| Crystal | Space group | System | Theory | Remark | Result |
|---|---|---|---|---|---|
| gas-phase reaction In(OH)2 → In(OH) + OH | - | - | a collision-limit estimate on PBE0-D3(BJ) | not checked against measurements | log10 of the upper limit to the high-pressure-limit rate constant (s⁻¹) at 200 °C -2.2; log10 of the upper limit to the high-pressure-limit rate constant (s⁻¹) at 300 °C 1.1; log10 of the upper limit to the high-pressure-limit rate constant (s⁻¹) at 400 °C 3.4 |
| gaseous Zn(acac)⁺ | - | singlet, cation of: (acetylacetonato)zinc | ωB97X-D3(BJ) | - | charge on the Zn atom from Hirshfeld population analysis (HPA) 0.92 e; Hirshfeld charge on the acac ligand 0.08 e |
| amorphous SiO2 with 4.1 OH per nm² | - | dichlorodimethylsilane adsorbed, 1.45 nm² cell | rev-vdW-DF2//r2SCAN+rVV10 | not checked against measurements; one patch of a glass that a learned potential made; the slab has a lower form | molecular adsorption energy, E(surface + molecule) − E(surface) − E(molecule) -0.75 eV |
| amorphous InGaZnO4 | - | O atom (bonded to 1 In and 2 Ga; 3.46 Å from the defect) at interstitial H (charge -1; as H on metal; nearest metals Zn at 1.7 Å, Ga at 1.9 Å, In at 3.0 Å, In at 3.3 Å and Zn at 3.4 Å) | HSE06 on r2SCAN geometries | such values missed their lab check; a learned potential made the glass; usually not the lowest form at this charge | ¹⁷O QCC (C_Q) 4.75 MHz |
| amorphous Si3N4 surface with 4.3 NH2 nm⁻² and 4.3 NH nm⁻² | - | reaction N-H* + Ru(EtCp)(NC4H4) → N-Ru(EtCp)* + pyrrole (Ru(EtCp)(NC4H4) = (ethylcyclopentadienyl)(pyrrolyl)ruthenium) at a full inhibitor layer of acetylacetone (enol) (bound by Hacac + NH2* → C5H7O2* + NH3; 3.4 per nm²), less one molecule per cell,, 1.16 nm² surface unit cell, gas-phase pressure of 10 Pa | transition-state theory on optB88-vdW//r2SCAN+rVV10 | not checked against measurements; its edge-sharing tetrahedra may be unusually reactive; one patch of a glass that a learned potential made; the slab has a lower form; with estimated vibrations | Arrhenius parameter Ea for the rate constant from the adsorbed state at 250 °C 2.30 eV; decadic logarithm of the rate coefficient in s⁻¹ for reaction out of the adsorbed state at 250 °C -9.9; common logarithm of the rate coefficient for the reverse process (per second) at 250 °C 9.4; −kB d ln k_des/d(1/T) of the gaseous product at 250 °C 0.75 eV; log10 of the rate coefficient for desorption of the gaseous product in s⁻¹ at 250 °C 11.5; log10 of the reactive sticking coefficient at 250 °C -18.6 |
| bare Cu(111) | - | reaction HfCl4 → HfCl3* + Cl* at a full inhibitor layer of butanethiol (bound by BuSH → C4H9S* + ½ H2; 6.1 per nm²), 1.48 nm² cell | rev-vdW-DF2//r2SCAN+rVV10 | not checked against measurements; a product has no bond to the surface, and might desorb; includes a rearrangement of the surface; the inhibitors move aside, over an unknown barrier | reaction energy with the products still adsorbed, referenced to the separated reactants 0.25 eV |
| gas-phase dissociation MoCl4(OiPr) → MoCl4 + OiPr | - | - | ωB97M-V//ωB97X-D3(BJ) | not checked against measurements | bond dissociation energy at 0 K 2.33 eV |
| polar orthorhombic (Pca21) ZrO2 with S on 6.25% of the anion sites | - | stress-free, Zr32O60S4 cell, single domain, axis 1 the long one and 3 along the polarization as counted from fluorite | r2SCAN | not checked against measurements | e33 -1.60 C/m2; e31 -1.56 C/m2; e32 -2.32 C/m2; e15 -0.37 C/m2; e24 0.52 C/m2 |
| clean Si(001)-2×1, with one P atom in the nearest like top site that isn't bonded to the site | - | reaction Si2H6(g) → Si2H5* + H* (dissociative adsorption) at the two atoms of one dimer (bare Si and bare Si), 2.36 nm² cell | transition-state theory on r2SCAN+rVV10 | this method missed its lab check on barriers | log10(k/s⁻¹) from the adsorbed state at 800 °C 10.5; log10(k/s⁻¹) from the adsorbed state at 1000 °C 10.7 |
| tetragonal rutile tin(IV) oxide | - | Mn-for-Sn substitution, energetically preferred configuration in each charge state | HSE06 | the supercell may bias an open shell's anisotropy; not checked against measurements | biaxial strain coefficient of the formation energy, (001) plane, tensile strain positive, charge state q = 0 114 meV/%; dE_f/dε (uniaxial stress ∥ [100], tensile ε > 0, q = 0) 24 meV/% |
| reactant complex of the gas-phase reaction HfCpCl3 + Si(OH)2(OSiH3)2 → Hf(OSi(OH)(OSiH3)2)Cl3 + CpH | - | singlet; second reactant: a molecular model of a geminal silanol; surface modeled: silica | PBE0-D3(BJ)//ωB97X-D3(BJ) | not checked against measurements | H − H(separated reactants) at 298 K -61.9 kJ mol⁻¹ |
| Hf5CuSb3 | P63/mcm | r2SCAN structure | r2SCAN + SOC + Boltzmann transport with a constant relaxation time | the same calculation in r2SCAN missed its lab check on Hall coefficients for a constant mean free path; so anisotropic that a polycrystal's value can lie far from the mean | ordinary RH (B ∥ a, B → 0, 295 K) 5.07 ×10⁻¹⁰ m³/C; RH (ordinary, B → 0, B ∥ c, T = 295 K, negative if electron-like) -17.8 ×10⁻¹⁰ m³/C; orientation-averaged normal Hall coefficient at 295 K (low field, negative for n-type conduction) -2.57 ×10⁻¹⁰ m³/C |
| the gas-phase dissociation GeH2(NMe3) → GeH(NMe3) + H | - | - | B2GP-PLYP-D3(BJ)//ωB97X-D3(BJ) | not checked against measurements | bond dissociation energy at 0 K 2.95 eV |
| rutile TiO2 with 2 N for O and 1 O vacancy in 8 formula units | - | lowest arrangement found, stress-free, space group Imm2 | r2SCAN+rVV10 | not checked against measurements | ⟨Ti–X⟩ bond length 1.941 Å; shortest Ti bond length 1.750 Å; Ti-site ECoN 5.4; largest titanium shift from the ideal position 0.41 Å; largest oxygen shift from the ideal position 0.08 Å; largest nitrogen shift from the ideal position 0.19 Å |
| amorphous TiO2 with 4.1 OH per nm² | - | tetrakis(dimethylamido)hafnium adsorbed on a full inhibitor layer of butanethiol (bound by BuSH + OH* → C4H9S* + H2O; 2.7 per nm²), 1.46 nm² cell, gas at 10 Pa | transition-state theory on optB88-vdW//r2SCAN+rVV10 | not checked against measurements; one patch of a glass that a learned potential made; with estimated vibrations | log10 of the equilibrium fractional coverage of the molecular (non-dissociated) precursor state at 250 °C, ignoring its reactions -0.4 |
| interstitial F at the metastable form of the coincidence interface of Al-terminated θ-CuAl2(001) with N-terminated WC-type TaN(0001) | - | A = 1.08 nm² per solute, coincidence lattice of 3:15 surface meshes, azimuthal rotation 15°, TaN strained by 0.1% and -3.7% | r2SCAN | not checked against measurements; an idealized interface, with no sites tried inside the TaN; the clean interface may be only metastable; a lower structure may exist; the fracture surfaces are metastable; a lower, rearranged form on a fracture surface isn't counted; the host has moments that may be an artifact; the conductor would break within itself first | free-surface segregation energy from an interstitial site in bulk CuAl2 (negative if bound), solute on the CuAl2 fracture surface -1.43 eV |